Calculated properties

CaTiP2O8 in No. 12, (100) biaxial strain, ε = +3.6% by DFT-r2SCAN => median photon energy hν for optical transitions 8.860 eV, mean biaxial stress (tension positive) 6.489 GPa
O3-NaScO2 in R-3m, +6.75% shear strain between [0001] and [1-100] by DFT-PBEsol => median photon energy hν for optical transitions 8.078 eV, energy difference ΔE with respect to the unstrained lattice 9.154 meV/atom, τ 3.859 GPa
Bi2AlS4I in No. 12, (001) biaxial strain, ε = +2% by TM => median photon energy hν for optical transitions 3.959 eV
BeCaO2 in No. 122, (001) biaxial strain, ε = +1.5% by DFT (LDA) => median photon energy hν for optical transitions 9.281 eV, energy difference ΔE with respect to the unstrained lattice 3.877 meV/atom, mean biaxial stress (tension positive) 4.323 GPa
cubic perovskite PbTiO3 by TPSS => median photon energy hν for optical transitions 5.052 eV
KNbO3 in No. 221, uniaxial [001] strain of +2% by DFT-r2SCAN => median photon energy hν for optical transitions 5.386 eV, energy difference ΔE with respect to the unstrained lattice 5.640 meV/atom, σ (uniaxial, tension positive) 7.205 GPa
scheelite-type LuVO4, uniaxial [110] strain of +1% by DFT-PBEsol => median photon energy hν for optical transitions 6.566 eV, energy difference ΔE with respect to the unstrained lattice 0.500 meV/atom, σ (uniaxial, tension positive) 1.551 GPa
2H delafossite YCuO2 by DFT-PBEsol => median photon energy hν for optical transitions 6.099 eV
Ba2TiGeO6 in No. 123, in the Ba2ZrGeO6 lattice by DFT-r2SCAN => median photon energy hν for optical transitions 7.034 eV
K2HfHF5 in No. 38, under 8 GPa pressure by MS1 => median photon energy hν for optical transitions 12.69 eV
CdPbSeTe in P4/nmm, at 4 GPa by DFT-r2SCAN => median photon energy hν for optical transitions 2.555 eV
SiS2 in P63/mmc by r²SCAN+D3(BJ) => median photon energy hν for optical transitions 6.243 eV, energy relative to the I4/mcm phase 583.1 meV/atom
InAl4As4Sb in No. 119 by EV93 => median photon energy hν for optical transitions 4.295 eV
P in No. 205 by v2-sregTM => median photon energy hν for optical transitions 3.779 eV
NaCuSe in No. 67, +2% biaxial strain parallel to (001), zero out-of-plane strain by DFT-PBEsol => median photon energy hν for optical transitions 4.550 eV, energy difference ΔE with respect to the unstrained lattice 3.556 meV/atom, mean biaxial stress (tension positive) 1.227 GPa
Sc4P2SbAsO16 in No. 71, uniaxial [010] strain of +2.4% by DFT-r2SCAN => median photon energy hν for optical transitions 9.165 eV, energy difference ΔE with respect to the unstrained lattice 5.583 meV/atom, σ (uniaxial, tension positive) 7.373 GPa